In2GaP3 (space group Pmn2_1), neutral phosphorus on the indium site (PIn) (site 1 of 2), 24-atom supercell, referenced to the pure elements | DFT (LDA) (remark: doubtful: it includes the strain energy of another functional's geometry) | defect formation enthalpy ΔH_f 2.24 eV
CaPt2Ga2 (space group P4/nmm), neutral missing calcium atom (VCa), 30-atom supercell, referenced to the pure elements | PET-OMat-S (machine-learned potential) | defect formation enthalpy ΔH_f 2.99 eV
MnFe14Ge (space group Cmmm), neutral missing iron atom (VFe) (site 3 of 6), 32-atom supercell, referenced to the pure elements | DFT-r2SCAN | defect formation enthalpy ΔH_f 1.34 eV
Ru6Al5P (space group Immm), neutral missing ruthenium atom (VRu) (next to 7 Al, 1 P and 6 Ru), 24-atom supercell, referenced to the pure elements | optB88-vdW (remark: doubtful: it includes the strain energy of another functional's geometry) | defect formation enthalpy ΔH_f 1.37 eV